Simulation summary

crystal, system, functional, remark, interlayer binding energy per van der Waals gap [meV/Å²]
5-layer stack of BN in Ab Bc Ab Ca Ab stacking, "stacking written from the bottom layer up, anion sites capitalized", LDA, not checked against measurements; the LDA lacks long-range dispersion, 10.29